DFT results

SnCo3Nb2, thin (10-10)-oriented layer, around 9 Å in thickness, indices relative to the ordered structure's axes, outermost Co exchanged for Ni; HSE03+SOC; WF 4.26 eV